{"formula": "Hf4Mn", "sg": "I4/m", "case": "neutral Hf-on-Mn antisite, 25-atom cell, Hf-rich", "xc": "PBEsol", "E_f [eV]": 1.38}
{"formula": "Co2NiPt3", "sg": "P-3", "case": "point defect V_Ni^{×}, 36-atom cell", "xc": "PBEsol", "average outward relaxation of the first-neighbor shell around the defect [Å]": -0.001, "maximum host-atom displacement Δr_max [Å]": 0.054}
{"formula": "Ni6PdPt2(100)", "sg": "P42/mnm", "case": "11.5 Å film", "xc": "optPBE-vdW", "density of states within about 0.2 eV of the Fermi energy [states/eV per atom]": 1.611, "electron spin polarization in an energy window around E_F [%]": -68.32, "largest on-site spin moment [μ_B]": 0.805}
{"formula": "Ga4Pt6Sr", "sg": "P-6m2", "case": "point defect V_Ga^{×} (9-fold site), 33-atom cell", "xc": "HSE06", "density of states within about 0.4 eV of the Fermi energy [states/eV per atom]": 0.226}
{"formula": "AsFrLi2(010)", "sg": "Pmmn", "case": "17.6 Å film", "xc": "TM", "remark": "doubtful: it includes the strain energy of another functional's geometry", "E_surf [J m⁻²]": 0.41}
{"formula": "Ag2In2SeTe3", "sg": "C2", "case": "Hg substituting for In, 1 in 8", "xc": "HSE06", "calculated largest gap near E_F [eV]": 0.864, "calculated E_gap (HOMO-LUMO) [eV]": 0.000}
{"formula": "tetragonal F4LiY", "observed": "refractive index = 1.448 (at 1053 nm)", "xc": "PBEsol", "mean clamped-ion dielectric constant": 2.366, "long-wavelength index of refraction (isotropic average)": 1.538, "n_e − n_o": 0.034}
{"formula": "Al3IrNiRh", "sg": "P3m1", "xc": "mBEEF", "density of states within about 0.4 eV of the Fermi energy [states/eV per atom]": 0.489}
{"formula": "M'-GdO4Ta", "case": "point defect C_O (3-fold site), 6.25% C", "xc": "r2SCAN", "total magnetization of the cell [μ_B]": 30, "largest on-site spin moment [μ_B]": 6.956}
{"formula": "Hf2N(10-10)", "sg": "P-3m1", "case": "11.1 Å film", "xc": "PBEsol", "work function [eV]": 3.49}
{"formula": "AuNi4Sc", "sg": "F-43m", "xc": "PBEsol", "ν_H": 0.292, "polycrystalline P-wave velocity [km s⁻¹]": 5.442, "transverse elastic wave velocity in the polycrystal [km s⁻¹]": 2.951, "elastic Debye temperature θ_D [K]": 420.5}
{"formula": "MgNiSn2(100)", "sg": "Cmmm", "case": "11.5 Å film", "xc": "r2SCAN+rVV10", "remark": "doubtful: it includes the strain energy of another functional's geometry", "E_surf [J m⁻²]": 1.01}
{"formula": "CoCrTaV", "sg": "I4/mmm", "xc": "PET-OMat-S (machine-learned potential)", "transverse elastic wave velocity in the polycrystal [km s⁻¹]": 2.485, "elastic Debye temperature θ_D [K]": 350.1}
{"formula": "BiCu2K4Sb", "sg": "Amm2", "xc": "r2SCAN", "calculated largest gap near E_F [eV]": 1.139, "calculated E_gap (HOMO-LUMO) [eV]": 1.139}
{"formula": "BaCuZn2", "sg": "R-3m", "case": "(11-20) surface, 6.4 Å film", "xc": "WC", "work function [eV]": 2.43}
{"formula": "KOTl(010)", "sg": "C2/m", "case": "7.2 Å film", "xc": "MACE-MPA-0 (machine-learned potential)", "E_surf [J m⁻²]": 0.24}